Simulation summary

formula; space group; case; functional; ΔH_f [eV/atom]
Ni2YSiGe; Pma2, No. 28; periodic 2/2 multilayer; r²SCAN; -0.79